DFT results

- BaSr3RhAu (space group Pmm2): DFT-PBEsol (remark: doubtful: the cell and its end members may not have kept one structure) ΔE<sub>mix</sub> vs. P4/mmm Sr<sub>4</sub>RhAu and P4/mmm Ba<sub>4</sub>RhAu 3.339 meV per atom